Crystal  Symmetry  System  Theory  Result
BaIrSb2  Cmcm  -  r2SCAN+rVV10  Ir quadrupolar coupling constant C$_Q$ (absolute value) 129 MHz; max. NQR freq. (Ir) 68.4 MHz
Sr2TeF2  I4/mmm  O on F's site, in the growth that favours it most  r2SCAN with HSE06 band edges  ΔH$_f$ (E$_F$ = E$_{VBM}$ + E$_g$/2) -0.85 eV